Computed values

* MnP-type NiSi, vacancy-assisted diffusion of substitutional Ru on Ni sites, path: the lowest for long-range travel along one line: RPBE (remark: a rival form or path lies close; not checked against measurements) activation volume for migration (positive when the barrier increases with pressure) 2.9 Å³, slope of migration energy vs. tensile biaxial strain in the (001) plane -16 meV/%, strain derivative of the migration barrier for uniaxial stress along [100] (tensile strain positive) 20 meV/%
* amorphous indium gallium oxide with an atomic In:Ga ratio of 1:1, In atom (bonded to 6 O; 3.71 Å from the defect) at an O vacancy holding two H (charge +2; as one H on metal and a hydroxyl; the missing O was bonded to 2 In and 1 Ga; nearest metals Ga at 1.9 Å, In at 2.3 Å, In at 2.3 Å, Ga at 3.6 Å and In at 3.7 Å): r2SCAN (remark: such values missed their lab check, which had only other elements; a learned potential made the glass) nuclear quadrupole interaction constant C_Q(¹¹⁵In) -142 MHz, quadrupolar asymmetry parameter η_Q 0.79
* two-atom system of uncharged In and Cs in free space, lab energies for In on stationary Cs, classical scattering off the repulsive wall of the lowest electronic state found: scalar-relativistic r2SCAN (remark: not checked against measurements) −(1/N)(dE/dx)_n at E = 186 eV 549 eV Å², −(1/N)(dE/dx)_n at E = 559 eV 1040 eV Å², −(1/N)(dE/dx)_n at E = 1864 eV 1960 eV Å², −(1/N)(dE/dx)_n at E = 5592 eV 3130 eV Å²
* NH* dissociation to H* and N* on the Si-terminated NiSi2(111) surface: r2SCAN+rVV10//rev-vdW-DF2 (remark: not checked against measurements) reaction energy with each species adsorbed separately 0.76 eV
* a free-standing (111) film of 8 cation layers cut from polar orthorhombic (Pca21) ZrO2, polar axis c, with 4 H2O taken up on each face and 1 × (H⁺ taken off on the positive face and H⁺ added on the negative face) per 46 Å² cell: one-shot HSE06 on r2SCAN+rVV10 orbitals and geometries (remark: this method missed its lab check; some molecules are loosely bound and turn easily; sensitive to the arrangement of H; the k-mesh can miss a band edge) bulk-referenced IP on the positive side of the polarization 7.05 eV, ionization energy (IE) from the bulk VBM at the face with negative polarization charge 6.08 eV
* amorphous In-Sn oxide (In:Sn = 1:1): HSE06 (remark: a learned potential made the glass; not checked against measurements) In-projected weight of the highest occupied molecular orbital (HOMO) 3 %, Sn-projected weight of the highest occupied molecular orbital (HOMO) 1 %, O-projected weight of the highest occupied molecular orbital (HOMO) 96 %
* the reaction Rh(CH3CH(CH2)CH3)F3* → RhF3* + CH3CH(CH2)CH3* on Al/Rh-terminated RhAl(110): rev-vdW-DF2 (remark: an earlier saddle may be higher) Rh-C bond length in the transition state (breaking bond) 2.67 angstrom, ν_imag of the transition state (magnitude, slab frozen) 95 cm⁻¹, net adsorbate charge at the transition state from Bader analysis -2.07 e, zero-point energy correction to the forward activation energy -0.05 eV
* *CH3O → *HCHO + *H on theta-CuAl2(001) (Al-terminated): RPBE//rev-vdW-DF2 forward activation barrier from the adsorbed reactant 1.70 eV
* SiFI/PtSi(011), Si-terminated, axes b < a < c: rev-vdW-DF2 q_Bader(ads) 0.21 e, adsorbate-induced work function change, one adsorbate per 1.58 nm² 0.18 eV, highest harmonic wavenumber of the adsorbate 793 cm⁻¹
* N-decorated O vacancy near the interface of amorphous HfO2 on amorphous In3GaZn2O8, a-In3GaZn2O8 side of interface 1, d = 0.5 Å: HSE06 (remark: one site in one model; this method missed its lab check) Fermi contact coupling of 14N at the atom carrying the most spin, charge state +3 25.9 MHz
* one P atom on defective freestanding ML h-BN (single V_N), the relaxed defect's two sides differ, and one is called the upper: transition-state theory on rev-vdW-DF2 on r2SCAN+rVV10 geometries (remark: not checked against measurements; only between two bound sites, not for getting free; leaving the opening costs more; rough, by a factor of ten or more; no tunnelling) log10 of the rate of crossing the barrier through the sheet in s⁻¹ (from where it lands from above, 25 °C) -26.5, log10 of the rate of crossing the barrier through the sheet in s⁻¹ (from where it lands from above, 400 °C) -4.6
* a 6-atom Ir cluster on bare ZrN(100), lowest form found, unreacted with the surface: PBEsol (remark: the same calculation in r2SCAN+rVV10 missed its lab check) −E_form per atom of the adsorbed cluster, relative to isolated adatoms (positive = stable) 0.88 eV, detachment energy of one atom to an isolated adatom 0.62 eV, formation energy per metal atom (reference: bulk metal) 1.31 eV, E_b = (E_slab + n E_atom − E_cluster/slab)/n 7.06 eV, dissociation energy into adsorbed 4-atom and 2-atom clusters 0.91 eV, dissociation energy into adsorbed 3-atom and 3-atom clusters 1.55 eV
* gas-phase dissociation HfCp(NH2)3⁻ → HfCp(NH2)2 + NH2⁻: ωB97M-V//ωB97X-D3(BJ) (remark: not checked against measurements; the ion is at best metastable) 0 K dissociation energy 2.92 eV
* NbH* dissociation to Nb* and H* on the Si-terminated NbSi2(10-12) surface: optB88-vdW//rev-vdW-DF2 (remark: the same calculation in rev-vdW-DF2 missed its lab check; the surface itself rearranges) forward activation barrier from the adsorbed reactant 0.50 eV
* amorphous indium gallium zinc oxide with an atomic ratio of In:Ga:Zn = 10:1:1, O atom (bonded to 3 In and 1 Ga; 2.72 Å from the defect) at interstitial H (charge -1; as a hydroxyl; nearest metals In at 2.6 Å, Ga at 2.6 Å, Ga at 2.8 Å, In at 2.8 Å and In at 3.1 Å): HSE06 on r2SCAN geometries (remark: such values missed their lab check; a learned potential made the glass; it may ionize in a larger cell; metals trap two of the electrons, and in HSE06 such forms are almost never as stable as charge +1; includes a lasting rearrangement of the glass) ¹⁷O NMR quadrupolar coupling parameter C_Q -2.59 MHz
* wz-ZnO with a cation-site Mg concentration of 50%, (0001) film, +1% biaxial strain, one Zn24Mg24O48 SQS: r2SCAN (remark: not checked against measurements) cell length a 3.287 angstrom, unit-cell parameter c 5.089 angstrom
* the reaction CNH2* → NH2* + C* on Si-terminated TiSi(210) (axes b < c < a): r2SCAN+rVV10//rev-vdW-DF2 (remark: not checked against measurements; the surface itself rearranges) reaction energy with each species adsorbed separately 0.29 eV
* the aqueous equilibrium [PbCl(H2O)3]⁺ ⇌ [PbCl(OH)(H2O)2] + H⁺: ωB97M-V/SMD//B3LYP-D4 with 12 explicit outer waters (remark: this method missed its lab check; the method's mean absolute error on like measurements is 1.6 log units) dissociation constant (pKa, 25 °C) 9.4, Δ_rG° at 25 °C 53.7 kJ/mol
* polar orthorhombic (Pca21) ZrO2 with Be on 6.25% of the cation sites and compensating vacancies on 3.12% of the O sites, stress-free, one quasi-random Zr30Be2O62 cell: r2SCAN+rVV10 calculated density 5.732 g/cm^3, effective infrared-active mode frequency 313 cm⁻¹
* rutile SnO2, Er substitutional on Sn: HSE06 (remark: a lower state may be missing; the host's gap may be too narrow; not checked against measurements; 4f levels left out) transition level ε(-/0) measured from the VBM 0.50 eV, transition level ε(-/0) measured down from the CBM 2.36 eV
* gas-phase dissociative electron attachment e⁻ + Mo(iPr)Cl5 → Mo(iPr)Cl4 + Cl⁻: ωB97M-V//ωB97X-D3(BJ) (remark: not checked against measurements) thermodynamic threshold energy at 0 K -2.22 eV
* gas-phase reaction Bi(NHtBu)3 → Bi(NH2)(NHtBu)2 + Me2C=CH2: PBE0-D3(BJ) absolute value of the TS imaginary frequency 936 cm⁻¹, breaking C-H bond length in the transition state 1.732 angstrom, breaking N-C bond length in the transition state 1.551 angstrom, interatomic distance between nitrogen and hydrogen in the transition state, for the bond that forms 1.130 angstrom
* bare Cu(111), ordered monolayer of the alcohol C4H10O (R-OH → RO* + ½ H2, R = butyl), 5.21 molecules per nm², 2 per cell: rev-vdW-DF2 (remark: this kind of calculation missed its lab check; such changes were mostly too negative) ΔWF upon coating -1.60 eV
* hydroxylated m-HfO2(001) at a bridging OH coverage of 7.6 nm⁻², O atom (in ClMoO2; bonded to Mo) of the adsorbed product of the step O-H* + MoO2Cl2 → O-MoO2Cl* + HCl, 0.95 nm⁻² coverage: PBEsol ΔSCF on r2SCAN+rVV10 geometries (remark: not checked against measurements; the product may have lower forms) O 1s binding energy minus that of O bonded to Mo in gaseous MoO2Cl2 -2.70 eV
* substitutional La_Al in the TiN(001)-electrode/a-Al2O3/TiN(001)-electrode stack, 3.0 Å from the electrode's outer plane at interface 1, at a site bonded to 4 O, 8.6×10¹³ per cm²: PBEsol (remark: one site in one model; includes a wider rearrangement of the stack; not checked against measurements) formation energy at the electrode's Fermi level (against double hcp La and fcc Al) -0.70 eV
* Al/Co-terminated CoAl(110) with one Al atom 4.1 Å below the surface replaced by W: r2SCAN+rVV10 on rescaled rev-vdW-DF2 geometries (remark: the same calculation in rev-vdW-DF2 missed its lab check on pure metals; the slab may have a lower magnetic state) E_f(W_Al) with respect to solid W and Al 1.86 eV
* amorphous indium gallium zinc oxide with an atomic ratio of In:Ga:Zn = 4:1:1, O atom (bonded to 3 In; to 3 In and 1 Ga without the defect; 2.91 Å from the defect) at an O vacancy (charge +2; the missing O was bonded to 3 In and 1 Zn; nearest metals In at 2.3 Å, In at 2.4 Å, In at 2.4 Å, Zn at 2.7 Å and Ga at 3.6 Å): LAK on r2SCAN geometries (remark: such values missed their lab check; a learned potential made the glass; includes a lasting rearrangement of the glass) ¹⁷O NMR quadrupolar coupling parameter C_Q 4.46 MHz
* the aqueous cleavage of the Si-O bond of SiF3-OSi(OH)3 (a cluster model of SiO2) by HF with acetic acid, 3 further explicit waters, etchant at 1 mol/L, its parts already together, associative path: ωB97M-V/SMD//B3LYP-D4 (remark: this method missed its lab check) G_rel of the reactant complex (RC) at 25 °C, with the infinitely separated reactants set to zero 14.0 kJ/mol, ΔG at 25 °C from the separated reactants to the first transition state (Si–F bond formation with hydrogen transfer) 25.1 kJ/mol, ΔG of the first intermediate (adduct) vs. separated reactants at 25 °C -4.5 kJ/mol, Gibbs energy of the Si–O bond-forming transition state (TS2) at 25 °C measured from the reactants at infinite separation 15.0 kJ/mol, Gibbs free energy of the second intermediate (adduct) relative to the separated reactants at 25 °C -4.4 kJ/mol, TS3 free energy referenced to the free reactants (H transfer, 25 °C) 2.3 kJ/mol
* MgCuSn in F-43m, cell and coordinates from the r²SCAN meta-GGA: HSE06 + Boltzmann transport with a constant mean free path (remark: not checked against measurements) relative resistivity change in a transverse magnetic field (orbital effect, averaged over three axes, B times mean free path of 100 T nm) 0.80 %, relative resistivity change in a transverse magnetic field (orbital effect, averaged over three axes, B times mean free path of 1000 T nm) 23 %, orbital Δρ_∥/ρ_0 averaged over three axes at Bℓ = 100 T·nm 0.85 %, orbital Δρ_∥/ρ_0 averaged over three axes at Bℓ = 1000 T·nm 19 %
* Pca2_1 HfO2:Si with 6.25% Si on the cation sublattice and 3.12% uncompensated O vacancies on the O sublattice, no applied stress, one SQS realization with cell contents Hf30Si2O62: r2SCAN (remark: not checked against measurements) cell length a 5.252 angstrom, b-axis length 4.993 angstrom, unit-cell parameter c 4.999 angstrom
* In in place of one Si atom 4.5 Å below the Si-terminated CoSi2(111) surface: r2SCAN+rVV10 on rescaled rev-vdW-DF2 geometries (remark: the same calculation in rev-vdW-DF2 missed its lab check on pure metals; the thin clean slab is slightly more stable with its upper planes slid) substitution energy of In for Si (In referenced to gas-phase InH3 minus 3/2 H2, Si to solid Si) 0.09 eV, segregation energy E_seg with respect to the same type of site at a depth of 6.1 Å (negative if this site is favoured) 0.00 eV
* Si dangling bond (three O back bonds) near the SiO2/Si(001) interface (model 4), 3.8 Å into the amorphous SiO2 from interface 1, total charge 0, reaction: Si• + H2 → Si-H + H: HISS + transition-state theory with a kT/h prefactor (remark: one path at one site in one model; the same calculation in HSE06 missed its lab check) log10 of the forward rate constant (s⁻¹) from the ZPE-corrected barrier at 125 °C 9.2, log10 of the forward rate constant (s⁻¹) from the ZPE-corrected barrier at 400 °C 10.9, log10 of the reverse-reaction rate per second with zero-point vibrational energy correction, 125 °C 10.5, log10 of the reverse-reaction rate per second with zero-point vibrational energy correction, 400 °C 11.7